DFT results

DFT-HSE06 predicts that interstitial Nb in diamond cubic Si (Fd-3m) (charge 0, spin 1/2, about C3v symmetry, nucleus: Si with 4 Si at 2.35 to 2.48 Å and 1 Nb at 2.74 Å, 2.74 Å from the atom with the most spin, mean of 3 alike) (remark: sensitive to the k-mesh) has an integrated spin magnetization in the atom's Voronoi volume of 0.072 electrons, a local s-channel spin population (PAW-sphere projection) of 0.001 electrons and a local p-channel spin population (PAW-sphere projection) of 0.027 electrons.